DFT results

## NbO₆Ta₂ in P4₂/mnm, No. 136, (0 0 1) slab, film thickness 13.0 Å
r2SCAN meta-GGA results
density of states within about 0.2 eV of the Fermi level: 0.490 states/eV per atom